* Mn₂Cu₃Sr₃O₄Se₃ (Pm, monoclinic), element: Cu, temperature: 600, vacancies: 0: PET-OMat corrected by r2SCAN, by classical dynamics log Cu tracer diffusivity (or upper bound) in the defect-free crystal at 600 K -5.29 log₁₀ of cm²/s, E_a for Cu diffusion (perfect lattice, DFT-corrected MLIP-MD) 0.18 eV
* CuHf3N3Se2 (R-3m), element: Cu, temperature: 600, vacancies: 0: PET-MAD corrected by r2SCAN, by classical dynamics log Cu tracer diffusivity (or upper bound) in the defect-free crystal at 600 K -5.33 log₁₀ of cm²/s, log₁₀ Cu-ion conductivity (or upper bound) of the defect-free crystal at 600 K from MD with a DFT-corrected potential -0.69 S/cm
* ZnCu₂O₄ (I4₁/amd, tetragonal): PET-MAD corrected by r2SCAN+U, by classical dynamics (remark: an upper limit) log Cu tracer diffusivity (or upper bound) in the defect-free crystal at 600 K -7.99 log₁₀ of cm²/s, log₁₀ Cu-ion conductivity (or upper bound) of the defect-free crystal at 600 K from MD with a DFT-corrected potential -3.09 S/cm